Calculated properties

compound; symmetry; case; method; atomic volume [A^3/atom]
monoclinic Ti₄TaW₃C₄; Cm; ε_biax = +2% in the (001) plane; DFT (PBEsol); 13